Calculated properties

Crystal; Symmetry; Case; Theory; Remark; Result; measured
monoclinic Zn3HgTe3Se; Cm, #8; -; PET-MAD-S 1.6 (machine-learned potential); -; "polycrystalline shear wave velocity 1.841 km s⁻¹; Θ_D (elastic) 200.1 K"; -
monoclinic ordered Sn0.375Si0.625; Cm, #8; -; DFT-PBEsol; -; electronic DOS in a window of about ±0.4 eV centered on the Fermi energy 0.188 states/eV per atom; -
rhombohedral Sb; R-3m; -; DFT-PBEsol; doubtful; electronic DOS in a window of about ±0.4 eV centered on the Fermi energy 0.219 states/eV per atom; -
sphalerite-type CdTe (110); -; film 11.4 angstroms in thickness; CHGNet 0.3.0 (machine-learned potential); -; surface formation energy 0.07 J m-2; -
WMo3Se6Te2; -; 2D sheet; HSE06@PBE; doubtful; conduction band minimum below the vacuum level 3.28 eV; -
monoclinic AlGaIn2P4 (010); Cm, #8; film 10.0 angstroms in thickness; HSE06@PBE; -; IP 5.78 eV; -
TaRu2Al; P4/mmm; -; DFT-PBEsol; -; E_f -0.64 eV atom⁻¹; -
orthorhombic La2S3 (010); Pnma, #62; film 8.2 angstroms in thickness; DFT (LDA); -; "average distance from each atom to its closest neighbor 2.718 angstrom; geometric slab thickness excluding atomic radii 6.454 angstrom; separation of the closest pair of atoms 2.666 angstrom"; -
monoclinic ReMo3S5Te2Se; Pm, #6; -; PET-MAD-S 1.6 (machine-learned potential); doubtful: it includes the strain energy of another functional's geometry; E_f -0.60 eV atom⁻¹; -
tetragonal TiZrCaSrO6; I-4, #82; -; DFT-PBEsol; doubtful: it includes the strain energy of another functional's geometry; mixing enthalpy with respect to I4/m Sr2ZrTiO6 and I4/m Ca2ZrTiO6 2.121 meV atom⁻¹; -
cubic Ni7Zr4Ge6; Im-3m, #229; -; DFT-r2SCAN; doubtful: it includes the strain energy of another functional's geometry; E_f -0.63 eV atom⁻¹; -
L10 FeNi (101); P4/mmm, #123; film 12.3 angstroms in thickness; DFT-r2SCAN; doubtful: it includes the strain energy of another functional's geometry; surface formation energy 2.33 J m-2; -
tetragonal Bi2O2Se (101); I4/mmm, #139; film 3.7 angstroms in thickness; DFT-PBE; -; conduction band minimum below the vacuum level 3.44 eV; -
orthorhombic tridymite (SiO2); C2221, #20; (110) surface, film 4.4 angstroms in thickness; DFT-PBEsol; -; IP 8.39 eV; SiO2 (amorphous): ionisation energy 9.4 eV
hexagonal AlInO3; P63/mmc, #194; neutral vacancy on the aluminum sublattice, simulation box of 30 atoms; DFT-PBE; -; "average outward relaxation of the first-neighbor shell around the defect 0.224 angstrom; largest displacement of a host atom 0.282 angstrom"; -
Li2H2SeO5; P21; -; DFT-PBEsol; -; E_f -1.40 eV atom⁻¹; formation enthalpy -1.4717 eV/atom (single crystal, 298.15 K, solution calorimetry)
CaCl2; Fm-3m; neutral O interstitial, 24-atom cell, Cl-rich; LAK; doubtful: it includes the strain energy of another functional's geometry; formation energy E_f 0.90 eV; -
SnSi3; Fmm2; (010) surface, 9.7 Å film, hydrogen-capped; DFT-PBE; -; IP 4.54 eV; -
rock-salt TiN; Fm-3m; (001) surface, 6.4 Å film; DFT-PBE; -; surface formation energy 1.24 J m-2; -
IrNiSi2; -; (010) film, about 12 Å thick (on the ordered crystal's own axes); DFT-PBE; -; work function φ 4.68 eV; -
tetragonal ordered Sc0.5In0.5N (110); P4/mmm, #123; film 4.6 angstroms in thickness; DFT-PBEsol; -; conduction band minimum below the vacuum level 3.80 eV; -
monoclinic Al5Rh2Ru3; C2/m, #12; -; DFT-r2SCAN; doubtful; electronic DOS in a window of about ±0.4 eV centered on the Fermi energy 0.396 states/eV per atom; -
B20 RuSi (001); -; film 11.7 angstroms in thickness; SCAN; -; work function φ 4.66 eV; -
trigonal ZnCdMg4O6; P-3m1, #164; substitutional lithium impurity at the zinc site, site fraction 1/4; DFT-PBEsol; -; substitutional energy 0.42 eV; -